Computed values

polar o-ZrO₂ co-doped with cation-site Sc (6.25%) and anion-site H (3.12%), fully relaxed, one Zr₃₀Sc₂O₆₂H₂ SQS, uniform shift-across (SA) switching path through Pbcm, O passing through the cation planes | r²SCAN+rVV10 | average anion displacement during polarization switching, measured against the cations: 0.707 angstrom | average effective charge carried by an anion during switching: -1.95 e
polar orthorhombic (Pca21) ZrO₂ with Ga on 6.25% of the cation sites and compensating vacancies on 1.56% of the O sites, (001) film, 0% biaxial strain, Zr₃₀Ga₂O₆₃ SQS cell, homogeneous polarization switching with polar and spacer layers interchanged | r²SCAN+rVV10 | average anion displacement during polarization switching, measured against the cations: 0.451 angstrom | average effective charge carried by an anion during switching: -1.98 e
wurtzite Al0.75Sc0.25N with Zn on 4.17% of the cation sites and Hf on 4.17% of the cation sites, stress-free, one quasi-random Al32Sc12Hf2Zn2N48 cell, uniform polarization reversal through the layered hexagonal structure | r²SCAN+rVV10 | average anion displacement during polarization switching, measured against the cations: 1.074 angstrom | average effective charge carried by an anion during switching: -3.01 e
polar orthorhombic (Pca21) Hf0.5Zr0.5O2 with Sc on 12.5% of the cation sites and W on 6.25% of the cation sites, stress-free, one quasi-random Hf13Zr13Sc4W2O64 cell, uniform polarization reversal with the polar and spacer layers swapping roles | r²SCAN+rVV10 | average anion displacement during polarization switching, measured against the cations: 0.525 angstrom | average effective charge carried by an anion during switching: -1.94 e